Relaxed structures from a DFT study of the etch step (*Ge)2SiCl2 → the surface without it + SiCl2(g) (SiCl2 leaving; once the site has reacted with 1 Cl2) on Si0.5Ge0.5(100)-(2×1), with one Cl on each dimer atom

They can include metastable forms, forms that only their symmetry keeps from distorting, and reference structures, such as a clean host or a free molecule. Many lattices were held, and may come from another functional. Learned potentials proposed many of the starting structures, and made any amorphous part.

A slab (8 Cl, 28 Ge, 16 H and 27 Si atoms), relaxed in r2SCAN+rVV10 with the first 32 atoms held:
79
Lattice="11.0667 0 0 0 11.0667 0 0 0 25" pbc="T T F"
H 3.596 0.844 6.008
H 9.13 0.837 6.005
H 4.705 1.918 6.013
H 10.255 1.961 6.027
H 0.814 3.578 6.035
H 6.37 3.603 6.013
H 1.926 4.693 6.019
H 7.489 4.716 6.039
H 9.122 6.337 6.039
H 3.593 6.367 6
H 4.722 7.495 6.027
H 10.248 7.492 6.04
H 0.82 9.111 6.042
H 6.348 9.117 6.04
H 1.931 10.231 6.012
H 7.464 10.232 6.009
Ge 2.767 0 6.954
Ge 8.3 0 6.954
Si 0 2.767 6.954
Ge 5.533 2.767 6.954
Ge 2.767 5.533 6.954
Si 8.3 5.533 6.954
Si 0 8.3 6.954
Si 5.533 8.3 6.954
Si 1.383 1.383 8.337
Ge 6.917 1.383 8.337
Si 4.15 4.15 8.337
Ge 9.683 4.15 8.337
Si 1.383 6.917 8.337
Si 6.917 6.917 8.337
Ge 4.15 9.683 8.337
Ge 9.683 9.683 8.337
Si 2.75 2.779 9.661
Si 0.061 5.503 9.692
Ge 5.544 5.532 9.749
Ge 2.74 8.288 9.733
Si 8.233 8.323 9.666
Si 5.541 11.053 9.716
Ge 11.065 0.039 9.787
Ge 8.321 2.758 9.78
Ge 9.643 6.914 10.922
Ge 4.128 1.371 11.033
Si 1.4 4.091 11.086
Si 6.968 4.171 11.115
Si 1.395 9.675 11.103
Si 9.692 1.431 11.223
Ge 4.137 6.945 11.214
Ge 6.886 9.681 11.17
Ge 5.573 2.767 12.423
Si 8.356 5.578 12.392
Ge 11.021 8.244 12.381
Si 2.771 11.02 12.421
Si 0.044 2.785 12.547
Ge 8.302 0.041 12.626
Ge 2.707 5.485 12.575
Si 5.494 8.336 12.644
Si 1.403 1.278 13.809
Si 6.94 6.851 13.79
Si 9.774 9.666 13.835
Ge 4.235 4.137 13.934
Ge 9.963 4.505 13.866
Ge 0.98 6.622 13.914
Si 4.033 9.71 13.952
Ge 6.876 1.47 14.054
Ge 3.193 2.254 15.069
Si 6.081 5.13 15.13
Ge 8.421 8.182 15.113
Ge 2.068 8.66 15.105
Si 0.457 10.571 15.078
Si 4.911 0.51 15.234
Ge 7.966 3.495 15.157
Cl 9.608 6.946 16.465
Cl 7.211 9.373 16.453
Cl 10.984 0.013 16.985
Cl 2.5 2.869 17.034
Cl 5.628 5.729 17.032
Cl 8.353 3.008 17.233
Cl 2.618 8.312 17.174
Cl 5.008 0.325 17.275
